Simulation summary

Task: estimate the r2SCAN+rVV10 result for a top Mg atom (originally bonded to 5 Cl) carrying 1 dmpe (dmpe = 1,2-bis(dimethylphosphino)ethane) on MgCl$_2$(10$\bar{1}$4) (1.56 nm² slab cell).
Answer: Bader charge of the Mg atom 1.73 e, total Bader charge of the ligands 0.05 e, outward displacement of the Mg atom 0.23 Å, length of the Mg atom's shortest bond to the surface 2.42 Å and number of the Mg atom's remaining bonds to the surface 5

Q: What does r2SCAN+rVV10 give for magnesium incorporated on the antimony sublattice in BiSbTe$_3$ [P2/m] (alloy with ordered site occupancies)?
A: The Bader charge of the Mg atom (defect charge -1) is 1.61 e.